Calculated properties

Cs2SCl4Br2 in I4/mmm / r2SCAN+D3(BJ)-ATM / electron effective mass: 0.60 m_e
Li4GaBr5 in I4/m / LAK / electron effective mass: 0.41 m_e